## ordered Mg0.5Hg0.5Te (I-42d, tetragonal)
GGA-PBEsol results
Debye characteristic temperature from elastic data: 151.1 K

## CaAuAs (P-6m2, hexagonal), uniaxial [1-100] strain of +4.5%
PET-MAD-S 1.6 (machine-learned potential) results
average volume per atom: 23 Å3/atom

## AgY4Ga3 (P4/mmm, tetragonal)
r²SCAN results
formation energy per atom: -0.6 eV atom⁻¹

## Ti2ZnGa (I4/mmm, tetragonal), constrained to the Ti2ZnSn lattice
WC+SOC results
calculated bandgap energy: 0.0 eV

## Hf2Ge (I4/mcm, tetragonal)
GGA-PBEsol results
DOS within ~0.2 eV of E_F: 0.407 states/eV per atom
isotropically averaged Drude plasma energy: 3.841 eV
ω_p (basal plane): 2.919 eV
free-carrier plasma energy in the c direction: 5.216 eV
orientation-averaged ρλ product: 17.35 10⁻¹⁶ Ω m²
in-plane ρλ product: 27.33 10⁻¹⁶ Ω m²

## In3AlBi4 (P-4m2)
GGA-PBEsol results
formation energy per atom: 0.1 eV atom⁻¹

## HfTa4 (C2/m, monoclinic)
MACE-MPA-0 (machine-learned potential) results
K_0: 166 GPa

## Ag2CdGeTe3Se (Cm, monoclinic)
r²SCAN results
formation energy per atom: -0.2 eV atom⁻¹